First-principles data

formula  symmetry  method  result
NaCl-type LaTe  -  PBEsol with spin–orbit coupling  plasma energy 5.0 eV; root mean square Fermi speed 0.65 ×10⁶ m/s; states of both spins at Fermi level 0.73 per eV per atom; electron phonon coupling lambda 0.40; transport electron phonon coupling 0.51; phonon energy below which half of the transport coupling lies 9.3 meV
Pd1 Sn1 Y1  No. 189  PBEsol with spin–orbit coupling  plasma energy (a) 2.4 eV; plasma energy (c) 3.7 eV
Ba1 Gd1 O2  No. 166  PBEsol  plasma energy (carriers by spin, each) 2.8 eV; states at Fermi level (carriers by spin, each) 0.19 per eV per atom; electron phonon coupling lambda (carriers by spin, each) 0.34; transport electron phonon coupling (carriers by spin, each) 0.34
As1 Sc4 Te3  No. 65  r2SCAN  plasma energy 3.0 eV; root mean square Fermi speed 0.38 ×10⁶ m/s; states of both spins at Fermi level 0.56 per eV per atom; electron phonon coupling lambda 0.31; transport electron phonon coupling 0.35; phonon energy below which half of the transport coupling lies 19 meV
Ba1 In4  No. 139  r2SCAN  plasma energy 3.9 eV; root mean square Fermi speed 0.93 ×10⁶ m/s; coupling weighted logarithmic mean phonon energy 6.6 meV; coupling weighted root mean square phonon energy 9.3 meV; lambda times mean square phonon energy 27 meV²; phonon energy below which half of lambda lies 6.3 meV
Zr5Sn3B  P63/mcm  r2SCAN  plasma energy (a) 1.8 eV; plasma energy (c) 3.9 eV
Mg1 Rh1 Ti1  No. 129  r2SCAN  plasma energy 3.3 eV; root mean square Fermi speed 0.36 ×10⁶ m/s; states of both spins at Fermi level 0.51 per eV per atom; electron phonon coupling lambda 0.29; transport electron phonon coupling 0.26; phonon energy below which half of the transport coupling lies 27 meV
Ir2 Si2 Y1  No. 139  PBEsol with spin–orbit coupling  plasma energy 4.3 eV; root mean square Fermi speed 0.52 ×10⁶ m/s; coupling weighted logarithmic mean phonon energy 20 meV; coupling weighted root mean square phonon energy 29 meV; lambda times mean square phonon energy 270 meV²; phonon energy below which half of lambda lies 17 meV